formula	symmetry	system	theory	remark	result
InP	F-43m	sulfur on the phosphorus sublattice at the In-core 30° Shockley partial dislocation, Burgers vector 1/6⟨112⟩, line along ⟨110⟩, glide plane (111), core structure: glide set, with its core atoms paired along the line, one defect per 16.7 Å of line	DFT-r2SCAN	this method missed its lab check in Si; includes the potential of a charged line, which depends on the cell	defect–dislocation binding energy at E<sub>F</sub> = E<sub>V</sub> + 0.56 eV, positive for attraction 0.37 eV; defect–dislocation binding energy at E<sub>F</sub> = E<sub>V</sub> + 1.01 eV, positive for attraction 0.37 eV
gallium zinc oxide (amorphous, 2 Ga per 1 Zn)	-	O atom (of those within 4 Å) whose 1s level changes most at an O vacancy (charge +2)	r²SCAN with half a core hole	such values missed their lab check; a learned potential made the glass; some sites include a lasting rearrangement of the glass	9-site average of the K-shell photoabsorption threshold E<sub>th</sub> of O in 3-fold Ga coordination (0.25 Mb crossing, 1 eV smearing, calibrated to the experimental ZnO peak position) 532.78 eV; mean E<sub>onset</sub> at the O K edge (3 sites bonded to 3 Ga + 1 Zn, threshold 0.25 Mb, broadening 1 eV, calibrated to expt. ZnO peak) 532.82 eV; mean E<sub>onset</sub> at the O K edge (3 sites bonded to 1 Ga + 3 Zn, threshold 0.25 Mb, broadening 1 eV, calibrated to expt. ZnO peak) 532.26 eV; O K-edge NEXAFS centroid position (528 to 548 eV, broadened by 1 eV, energy axis calibrated on the experimental ZnO peak, mean of 34 absorbing sites) 539.10 eV; centre of gravity of the oxygen K-edge X-ray absorption from 528 to 548 eV, with 1 eV broadening and the energy scale set by the measured ZnO peak, smallest of 34 site values 538.62 eV; center of gravity of the O K-edge absorption spectrum between 528 and 548 eV (broadened by 1 eV, calibrated against the measured peak of ZnO, highest of 34 sites) 539.59 eV